[HSE06] UCo2Ge2 [I4/mmm], +2.4% biaxial (001) strain at constant perpendicular cell length: net magnetic moment μ = 1.2 Bohr magnetons per atom
[HSE06] Hf2Mn [C2/m], at the lattice parameters of Hf2Mo: net magnetic moment μ = 1.1 Bohr magnetons per atom